DFT results

formula  symmetry  theory  ΔHf [eV per atom]
Ga3BN4  P-43m, #215  RPA@r²SCAN  -0.59